Simulation summary

Formula & System & Functional & Remark & Estimated kinetic energy remaining in the outward motion of Cl once free of the surface, given a recoil of 4.749 eV [eV] & Estimated kinetic energy remaining in the outward motion of Cl once free of the surface, given a recoil of 6.587 eV [eV] \\
\hline
clean Mo(110) surface after addition of 4.8 Cl/nm² & recoil ejection of Cl from the surface, primary knock-on atom Cl, 0.01 Å deeper than the outermost atom, 3 Cl–Mo bonds to the slab, directed along the normal toward vacuum, 0.84 nm² cell, 0 K & r2SCAN molecular dynamics & not checked against measurements & 0.15 & 2.02 \\